DFT results

When Ta2ZrPtSe8 (C2) is calculated with PBE+D3(BJ), the average distance d_avg from Pt to the 6 nearest atoms is 2.575 angstrom and the average distance d_avg from Zr to the 6 nearest atoms is 2.673 angstrom.